DFT (r2SCAN) predicts that monoclinic PdSc₆P₂Se₃ (space group C2/m) has a heat of formation of -1.62 eV atom⁻¹. r2SCAN+U gives rhombohedral AlIn₂FeO₆ (space group R3) a heat of formation of -2.19 eV atom⁻¹. DFT (r2SCAN) predicts that KTl2PuF6 (space group C2/m) has a heat of formation of -2.96 eV atom⁻¹. DFT (r2SCAN) predicts that BaSrZn2 (space group P4/mmm) has a heat of formation of -0.16 eV atom⁻¹. DFT (r2SCAN) gives Ca4In5 (space group P63/mmc) a heat of formation of -0.45 eV atom⁻¹. DFT (r2SCAN) predicts that NiPt2Zn4 (space group R-3m) has a heat of formation of -0.42 eV atom⁻¹. r2SCAN+rVV10 gives orthorhombic CdCuRbSe₂ (space group Cmme) a heat of formation of -0.78 eV atom⁻¹. DFT (r2SCAN) gives AgIn2Al (space group R3m) a heat of formation of 0.07 eV atom⁻¹. DFT (r2SCAN) predicts that hexagonal Y₂C (space group P6₃/mmc) has a heat of formation of -0.39 eV atom⁻¹. DFT (r2SCAN) gives orthorhombic InZn₅La₂ (space group Cmcm) a heat of formation of -0.44 eV atom⁻¹. DFT (r2SCAN) predicts that orthorhombic NiPS (space group Pmn2₁) has a heat of formation of -0.42 eV atom⁻¹. DFT (r2SCAN) predicts that tetragonal SnY₄Ge₂ (space group I4̄2d) has a heat of formation of -0.95 eV atom⁻¹.